DFT results

AlP (F-43m) with S on 6.25% of the P sites (1.5×10²¹ cm⁻³), periodic array of neutral dopants, at the undoped r2SCAN lattice, no spin-orbit coupling | HSE06 on r2SCAN geometries (remark: this method missed its lab check) | optical effective mass m*_opt from rigidly filling the undoped host's conduction band with as many electrons: 0.444 m0 | unscreened intraband plasma energy ħω_p of the dopant-free host with the Fermi level rigidly shifted to the same electron density: 2.17 eV
heavily As-doped diamond (Fd-3m, doping concentration 1.4 × 10²¹ cm⁻³, 0.781% of C lattice sites), neutral dopants in a periodic supercell, undoped r2SCAN lattice parameters, without SOC | HSE06 on r2SCAN geometries (remark: this method missed its lab check) | optical effective mass m*_opt from rigidly filling the undoped host's conduction band with as many electrons: 0.404 m0 | unscreened intraband plasma energy ħω_p of the dopant-free host with the Fermi level rigidly shifted to the same electron density: 2.18 eV
2H-MoTe2:V (P63/mmc, 12.5% Mo-site substitution, [V] = 1.6×10²¹ cm⁻³), layered bulk, periodic dopants (q = 0), undoped r2SCAN+rVV10 cell, w/o SOC | r2SCAN on r2SCAN+rVV10 geometries (remark: the same calculation in HSE06 missed its lab check; the sampled k-points may miss some valleys) | optical effective mass m*_opt of the dopant-free host with as many holes and a uniform neutralizing background: 1.44 m0 | unscreened plasma energy Ep of the host crystal with the same hole density compensated by jellium instead of dopant ions: 1.25 eV